DFT results

DFT (PBE) predicts that Cr4Rh3Ge [#123] has a net spin moment of 0.0 μ_B/atom. When K2FeO4 (Pnma) is measured, the formation enthalpy is -1027 kJ/mol. r2SCAN+U gives potassium ferrate (K2FeO4) [#62] a ΔE_f of -1.4 eV atom⁻¹.